formula  case  functional  remark  result
bare amorphous InGaZnO4  C atom (in C2H5; bonded to 2 H and C, and to In of the surface) of reacted InEt3 (split into C4H10In (on O) and C2H5 (on In)), coverage 0.86 per nm²  HSE06 ΔSCF on r2SCAN+rVV10 geometries  its lab check passed, but had no case like this; one small patch, and a learned potential made the glass; other products may be lower  C 1s binding energy (referenced to the vacuum level of the adsorbate-free surface, calibrated to one measured line) 289.98 eV
a shorted capacitor of wurtzite AlN (0001) between Hf(0001) electrodes  8 cation planes thick, hcp Hf strained to fit the film, single domain  self-consistent HSE06 on r2SCAN+rVV10 geometries  the same calculation in HSE06 missed its lab check; an interface reacted; a hybrid is unreliable in the metal  Schottky barrier for electrons ΦBn (P away from the contact) 2.69 eV; n-type Schottky barrier with polarisation pointing towards the interface 3.04 eV; φBp at the interface where P points from the electrode into the film 3.00 eV; p-type SBH (polarization into the interface) 2.64 eV
cyclo[C(CH2)CHCHCHCH]_ads → cyclo[C(CH)CHCHCHCH]_ads + H_ads at the iridium (211) surface  -  harmonic transition-state theory on r2SCAN+rVV10//rev-vdW-DF2  the same calculation in rev-vdW-DF2 missed its lab check on barriers  lg(k_fwd/s⁻¹) at 200 °C 5.5; lg(k_fwd/s⁻¹) at 300 °C 6.7; lg(k_fwd/s⁻¹) at 400 °C 7.6; log10 of the site-normalized backward rate constant in s⁻¹ at unit coverages, 300 °C 6.4; log10 of the reaction probability per incident gas molecule at 300 °C 0.0
isolated neutral Zr–Ru atom pair  lowest electronic state found, classical scattering by the repulsive part of the potential, by centre-of-mass energy  scalar-relativistic r2SCAN  not checked against measurements  transport cross-section σtr at E = 100 eV 4.36 Å²; transport cross-section σtr at E = 300 eV 2.97 Å²; transport cross-section σtr at E = 1000 eV 1.74 Å²; transport cross-section σtr at E = 3000 eV 0.916 Å²